First-principles data

α-quartz silica (P3₂21, trigonal), boron–magnesium complex (BSi–MgSi), ground-state configuration in each charge state by hybrid DFT (HSE06) (remark: not checked against measurements) → relaxation volume (charge -1, Fermi level at the valence band top) 17.7 Å³, relaxation volume (charge -1, Fermi level at the conduction band bottom) 0.9 Å³, slope of the formation energy with tensile biaxial strain in the (001) plane (charge -1, Fermi level at the valence band top) -64 meV/%, slope of the formation energy with tensile strain under uniaxial stress along [100] (charge -1, Fermi level at the valence band top, minimum over orientations) -82 meV/%, slope of the formation energy with tensile strain under uniaxial stress along [100] (charge -1, Fermi level at the valence band top, maximum over orientations) 13 meV/%
surface reaction SiH₂I₂_ad → SiH₂I_ad + I_ad on Si-terminated CoSi₂(111) in the presence of 9.0 coadsorbed Cl per nm², surface cell area 1.12 nm² by optB88-vdW//rev-vdW-DF2 (remark: not checked against measurements; the surface itself rearranges; the layer rearranges into a higher form than its reference, and a lower one may exist; may include a further rebuilding of the surface) → reaction energy (each species adsorbed separately) 1.42 eV
CuAl (C2/m), N at a vacancy of Cu near Cu on Al's site, replacing one 4i Al atom whose nearest neighbor is Cu at 2.50 Å, cell with β = 125° by DFT (r2SCAN) → relaxation volume (240-site supercell) -4.2 Å³, distance from the defect atom to the nearest Al atom 1.85 Å
HfN (Fm-3m), Ge migration by the vacancy mechanism, on N's site, paired with a vacancy of N, rich limits set by the pure elements or spontaneous vacancies, ignoring other compounds by PBEsol on r2SCAN geometries (remark: the same calculation in r2SCAN missed its lab check; diffusion in real samples may be far faster) → activation energy of diffusion with equilibrium vacancies (Hf-rich) 3.49 eV, activation energy of diffusion with equilibrium vacancies (N-rich) 5.38 eV
monoclinic hafnia (P2₁/c, monoclinic), oxygen divacancy (VO–VO), O sites: CN = 4 to Hf, d_avg = 2.20 Å, and CN = 3 to Hf, d_avg = 2.08 Å, M = 0 μB (q = +2), 1 μB (q = +1), metastable at q = +2 by HISS (remark: the pair isn't bound at some charges; the host also self-traps holes; such values missed their lab check) → emission width at 0 K (hole capture at charge +1) 0.46 eV
diamond(111) face saturated with one H per topmost C atom, N atom (in C6H18HfN3; bonded to 2 C and Hf; one of 3 alike) of the adsorbed product of the step C-H* + Hf(NMe2)4 → C-Hf(NMe2)3* + HNMe2, 1.14 nm⁻² coverage by HSE06 ΔSCF on r2SCAN+rVV10 geometries (remark: its lab check passed, but had no case like this; the product may have lower forms) → core-level N 1s binding energy (from the vacuum level of the adsorbate-free surface, calibrated to one measured line) 402.54 eV
bare hexagonal La₂O₃(0001) surface, Br atom (bonded to 2 La of the surface; accepting an H bond from O) of reacted HBr (split into Br (on La) and H (on O)), 0.83 nm⁻² coverage by PBEsol ΔSCF on r2SCAN+rVV10 geometries (remark: its lab check passed, but had no case like this; other products may be lower; a little less sure, as it converged slowly) → core-level Br 3d5/2 binding energy (from the vacuum level of the adsorbate-free surface, calibrated to one measured line) 72.94 eV
In substituting for Hf near the a-HfO₂/a-InGa₃Zn₂O₈ interface, 5.7 Å deep in the a-HfO₂ layer measured from interface 1, bonded to 7 O by hybrid DFT (HSE06) (remark: one site in one model; a metastable level; involves a charge at which the stack's own anions bond to each other; this method missed its lab check) → transition level above valence band of amorphous InGa3Zn2O8 (+1/0) 2.12 eV, transition level below conduction band of amorphous InGa3Zn2O8 (+1/0) 0.74 eV, transition level above valence band of amorphous HfO2 (+1/0) 1.60 eV, transition level below conduction band of amorphous HfO2 (+1/0) 3.95 eV
wurtzite gallium nitride (P6₃mc, hexagonal), fluorine–fluorine complex (FN–FN), charge +1, spin 1/2, about C1 symmetry, nucleus: Ga with 3 N at 1.95 to 1.99 Å, with the most spin by PBEsol on HSE06 geometries (remark: this charge is never the stable one; the isotropic part lacks core polarization) → isotropic ⁶⁹Ga hyperfine coupling a 998 MHz, axial ⁶⁹Ga hyperfine coupling b (A∥ = a + 2b) 42.3 MHz
the reactant complex of the gas-phase ligand exchange Si(CH3)(OCH3)3 + Al(CH3)3 → Si(CH3)2(OCH3)2 + Al(CH3O)(CH3)2, singlet by PW6B95-D3(BJ)//ωB97X-D3(BJ) (remark: not checked against measurements) → enthalpy at 298 K relative to the separated reactants -81.9 kJ/mol
(0001) face of β-Si₃N₄ bearing 6.0 NH₂ and 6.0 NH per 100 Å², reaction N-H* + N-Al(NH2)2* → (N)2Al(NH2)* + NH3 (condensation; following N-H* + AlMe3 → N-AlMe2* + CH4 and then N-AlMe2* + NH3 → N-AlMe(NH2)* + CH4 and then N-AlMe(NH2)* + NH3 → N-Al(NH2)2* + CH4; the grafted Al is bonded to one N and two NH2 of the surface), 1.50 nm² supercell by HSE06-D3(BJ)//r2SCAN+rVV10 → lowest unoccupied level of the slab (after the step, with any gaseous product gone, relative to vacuum) -0.81 eV
free-standing wurtzite (P6_3mc) AlN(101̄0) slab with 6 cation layers, unpassivated slab, 3×2 in-plane supercell, 1 Lu in place of Al per 92 Å², dopants in the second cation plane by r2SCAN+rVV10 (remark: not checked against measurements) → mean change on doping in the bond vectors of cation layer 1 (counted from the face near the dopants) 0.08 Å, mean change on doping in the bond vectors of cation layer 2 (counted from the face near the dopants) 0.07 Å, mean change on doping in the bond vectors of cation layer 3 (counted from the face near the dopants) 0.02 Å, mean change on doping in the bond vectors of cation layer 4 (counted from the face near the dopants) 0.00 Å, mean change on doping in the bond vectors of cation layer 5 (counted from the face near the dopants) 0.00 Å, mean change on doping in the bond vectors of cation layer 6 (counted from the face near the dopants) 0.00 Å
SiH2I2 adsorbed on Si-terminated tetragonal MoSi2(112) precovered with 14.5 F per nm², 1.24 nm² cell by RPBE//rev-vdW-DF2 (remark: the same calculation in rev-vdW-DF2 missed its lab check on clean surfaces; the surface itself rearranges; an adsorbed state may be short-lived; the layer has a lower arrangement that the search missed; may include a further rebuilding of the surface) → adsorption energy (negative if bound) 0.19 eV, change in adsorption energy from the clean surface (positive if weaker) 0.02 eV
gas-phase dissociative ionization e⁻ + Ta(NMe2)4 → Ta(NMe2)3 + NMe2⁺ (rearranged) + 2 e⁻ by PBE0-D3(BJ)//ωB97X-D3(BJ) (remark: not checked against measurements) → thermochemical threshold energy at 0 K 9.49 eV
tetragonal rutile tin dioxide, nickel replacing tin (NiSn), charge +1, spin 1/2, about C2v symmetry, nucleus: Sn with 6 O at 2.05 to 2.09 Å, 3.63 Å from the atom with the most spin, mean of 2 alike by r2SCAN on HSE06 geometries (remark: the isotropic part lacks core polarization) → isotropic ¹¹⁹Sn hyperfine coupling a 33.9 MHz, axial ¹¹⁹Sn hyperfine coupling b (A∥ = a + 2b) -0.36 MHz
gas-phase abstraction pathway from SiCl(CH₃)₃ + GeH₃ to Si(CH₃)₃ + GeH₃Cl by ωB97M-V//ωB97X-D3(BJ) → Eckart tunneling factor at the highest transition state (100 °C) 1, Eckart tunneling factor at the highest transition state (200 °C) 1, Eckart tunneling factor at the highest transition state (300 °C) 1, Eckart tunneling factor at the highest transition state (400 °C) 1
ordered In₀.₅Al₀.₅P (P4̄m2, tetragonal), sulfur replacing phosphorus (SP) by r2SCAN with HSE06 band edges (remark: a charge may not be stable; this method missed its lab check) → transition level above valence band (+1/-1) 2.16 eV, transition level below conduction band (+1/-1) 0.11 eV
dimolybdenum carbide (Pbcn, orthorhombic), ζ-Fe₂N-type (a < c < b), shear on the (100) plane in the [001] direction, all other stress components relaxed by DFT (r2SCAN) → distance between the Mo-C neighbours that the load stretches most (at 15.8% shear strain) 2.196 Å, distance between the Mo-C neighbours that the load stretches most (at 17.5% shear strain) 2.204 Å, distance between the Mo-C neighbours that the load stretches most (at 19.2% shear strain) 2.215 Å, distance between the Mo-C neighbours that the load stretches most (at 21% shear strain) 2.223 Å
Si(111) covered by 1 ML H (one per top Si atom), etch step (*Si)SiI3 + I(g) → *Si• + SiI4(g) (I• breaking the last Si-Si back bond; once the site has reacted with 2 HI), 1.15 nm² surface cell by HSE06-D3(BJ)//r2SCAN+rVV10 with a ωB97M-V cluster correction (remark: r2SCAN+rVV10 missed its lab check on barriers; its electronic state is in doubt; other bonds change too; semilocal DFT tends to lower or remove radicals' barriers; the path was followed in a higher electronic state; without the halogen atom's spin-orbit coupling) → transition-state energy (relative to the separated reactants) 1.03 eV
magnesium aluminate spinel (Fd3̄m, cubic), palladium replacing magnesium (PdMg), best-case growth conditions for incorporation, μ_Pd = -0.09 eV and μ_Mg = -5.14 eV with the elemental standard states as zero by r2SCAN with HSE06 band edges (remark: the defect may not keep this charge in a larger cell; an unsure finite-size correction; not checked against measurements) → formation energy with Fermi level at valence band top (charge +4) -0.47 eV
transition state for the gas-phase protolysis reaction IrF₆ + PH₃ → Ir(PH₂)F₅ + HF, quartet path, step 2 of 2 by ωB97X-D3(BJ) → magnitude of the imaginary frequency 146 cm-1, total Hirshfeld charge on the first reactant's atoms -0.24 e, net spin population on the first reactant's atoms 2.13
cleavage of the Ge–O bond by aqueous F⁻ in the Ge(OH)₃-OGe(OH)₃ cluster model of GeO₂, explicit solvation by 4 further H2O, 1 mol dm⁻³ etchant, by an associative mechanism by B3LYP-D4/C-PCM (remark: this method missed its lab check) → Gibbs energy rise at 25 °C (between the two points that set ωB97M-V's barrier) 48.5 kJ/mol
platinum silicide (Pnma, orthorhombic), isolated [001] nanowire with a diameter of 0.95 nm, made, 28-atom Pt₁₄Si₁₄ repeat unit by PBEsol on rescaled r2SCAN geometries (remark: this method missed its lab check on elements' work functions; partly reconstructed from the ideal cut; counted from a Fermi level inside its gap) → work function 4.67 eV
near-interface oxygen vacancy in the Al₂O₃/As-terminated In₀.₅Ga₀.₅As(001) stack, 1.3 Å into the amorphous Al2O3 from interface 2, the lower As-terminated (001) face of In0.5Ga0.5As against Al2O3, at a site bonded to 3 Al by hybrid DFT (HSE06) (remark: one site in one model; one charge is only metastable; includes a wider rearrangement of the stack; not converged with the cell's size; a lower structure may be missing; this method missed its lab check) → transition level above valence band of In0.5Ga0.5As (+2/+1) 1.14 eV, transition level below conduction band of In0.5Ga0.5As (+2/+1) -0.62 eV, transition level above valence band of amorphous Al2O3 (+2/+1) 4.77 eV, transition level below conduction band of amorphous Al2O3 (+2/+1) 0.67 eV
Nb_4 on unpassivated Ge(100) p(2×2) (buckled-dimer reconstruction), before reaction with the surface by rev-vdW-DF2 (remark: the same calculation in r2SCAN+rVV10 missed its lab check; an atom lies within the surface; may include a change of the surface itself; the flat form isn't level) → energy of the heaped or upright form less the flat-lying form 0.92 eV
amorphous In-Ga-O with In:Ga = 2:1, O atom (bonded to 1 In and 2 Ga; 3.00 Å from the defect) at an O vacancy holding one H (charge -1; as H on metal; the missing O was bonded to 2 In and 1 Ga; nearest metals Ga at 1.9 Å, In at 2.2 Å, In at 2.3 Å, In at 3.0 Å and In at 3.6 Å) by DFT (r2SCAN) (remark: not checked against measurements; a learned potential made the glass; it may ionize in a larger cell; metals trap two of the electrons, and in HSE06 such forms are almost never as stable as charge +1; includes a lasting rearrangement of the glass; without the cell's charged background, about 0.2 eV higher per unit of positive charge; with the core hole its sign may differ) → initial-state O 1s binding-energy shift (relative to its element's mean in the defect-free film) 0.50 eV, initial-state O 1s binding-energy shift (relative to the same atom without the defect) 0.07 eV
amorphous In-Ga-Zn oxide (In:Ga:Zn = 1:3:6), Zn atom (with a share of the trapped electrons; neighbours O at 1.92, 1.92 and 2.33 Å; nearest metal Zn at 2.45 Å; 4.58 Å from the defect) at interstitial H (charge -1; as a hydroxyl; nearest metals Zn at 2.4 Å, Ga at 2.4 Å, Zn at 2.5 Å, Zn at 2.6 Å and Ga at 2.6 Å) by DFT (r2SCAN) (remark: such values missed their lab check; a learned potential made the glass; metals trap two of the electrons, and in HSE06 such forms are almost never as stable as charge +1; includes a lasting rearrangement of the glass) → quadrupole coupling C_Q of ⁶⁷Zn 33.0 MHz, field-gradient asymmetry η 0.53
tantalum diboride (P6/mmm, hexagonal), vacancy-assisted gallium migration, substituting for Ta, as a complex with a vacant Ta site by optB86b-vdW on r2SCAN geometries (remark: the same calculation in r2SCAN missed its lab check) → activation energy of diffusion at a fixed vacancy concentration 4.21 eV
BPSG oxide with atomic ratios B/Si = 3/14 and P/Si = 2/14 (simulation cell Si₂₈B₆P₄O₇₅), reaction B-O + CH3OH → B-OCH3 + H-O of one molecule with one B-O bond, at one 1.38 Å bond chosen for a low-energy saddle point, where the B under attack has 3 O neighbours and the leaving O has 1 B and 1 Si, its other bond lying at 127° to this one by transition-state theory on r2SCAN+rVV10 (remark: not checked against measurements; the glass is a bond-switching model; no tunnelling or back reaction) → log10 of the prefactor in s⁻¹ (including the zero-point term, 25 °C) 14.4, log10 of the rate constant in s⁻¹ (once the molecule is beside the bond, 400 °C) 5.9, log10 of the rate per bond in s⁻¹ (in equilibrium with the gas at 1 bar, 400 °C) 1.9, log10 of the prefactor in s⁻¹ (including the zero-point term, 400 °C) 13.3, log10 of the rate constant in s⁻¹ (once the molecule is beside the bond, 900 °C) 8.7, log10 of the rate per bond in s⁻¹ (in equilibrium with the gas at 1 bar, 900 °C) 3.0
an O vacancy holding one H in amorphous In-Si oxide (In:Si = 14:1), mean over sites by DD-PBE0 (remark: a learned potential made the glass; not checked against measurements; only 6 of 12 sites gave a value) → reaction energy per H of filling the vacancy from H2 gas (negative if favourable) (charge 0 when empty and +1 when filled, Fermi level at the conduction band minimum) -0.27 eV
(111) facet of BaF₂, reaction Ba(NH3)2* + 2 F* → Ba vacancy + BaF2(NH3)2(g) at a top Ba atom (originally bonded to 7 F), 1.48 nm² surface cell by HSE06-D3(BJ)//r2SCAN+rVV10 (remark: not checked against measurements) → desorption energy of the etch product 5.40 eV
pair of identically oriented GaS monolayers stacked as AbbA BccB, biaxially strained by -4%, stacking written from the bottom layer up, anion sites capitalized by optB86b-vdW (remark: not checked against measurements) → interlayer spacing between the facing atomic planes 3.176 Å, electrostatic potential step (vacuum above minus below) -16.8 mV, interlayer shear mode of rigid layers 14.9 cm-1, interlayer breathing mode of rigid layers 29.8 cm-1, mean electrostatic potential at the upper layer's atoms minus the lower's -16.4 mV